formula	space group	system	theory	result
B2 CoAl	Pm-3m	+2.25% uniaxial strain along [110]	BLYP	mean density of states in a window of roughly ±0.2 eV centred on EF 0.481 states/eV per atom; isotropically averaged Drude plasma energy 3.936 eV; (ρλ)_avg over directions 16.93 10⁻¹⁶ Ω m²; E_strained − E_unstrained 4.654 meV atom⁻¹; longitudinal stress in uniaxial tension (+) or compression (−) 5.452 GPa
Y2ScAlN4	R-3m	-	PBEsol	Hill-averaged shear modulus GH 115.5 GPa; E_Hill 288.6 GPa; elastic stiffness coefficient c11 347.4 GPa; elastic stiffness coefficient c12 127.0 GPa; elastic stiffness coefficient c13 96.34 GPa
W2Al3	I4/mmm	-	r2SCAN	V/N 15.3 Å³ per atom
antifluorite Li2Se	-	-1% uniaxial strain along [111]	HSE06@PBE	theoretical bandgap energy 3.75 eV